Computed values

- peroxide center from intrinsic hole trapping (q = +2) in low-density amorphous InGaZnO4 at 5.53 g/cc, within a few Å of a VBM O site, initial bond lengths: O–Ga 1.84 Å, O–Zn 1.87 and 1.91 Å: DD-PBE0 (remark: a learned potential made the glass; not checked against measurements, and a related check on crystals missed; one site in one model) transition level ε(+2/0) measured down from the CBM 2.20 eV, transition level ε(+2/0) measured from the VBM 1.52 eV